Calculated properties

compound, space group, theory, long-wavelength index of refraction, electronic contribution to the dielectric constant, refractive index at a wavelength of 589 nm, direct absorption onset at α = 1 μm⁻¹ [eV], theoretical blueshift of the absorption onset from the bandgap [eV], direct absorption onset at α = 10 μm⁻¹ [eV]
ordered Mg0.25Zn0.75Se, "P-43m, no. 215", r²SCAN shifted to the HSE06 gap, 2.36, 5.58, 2.51, 2.66, 0.02, 3.86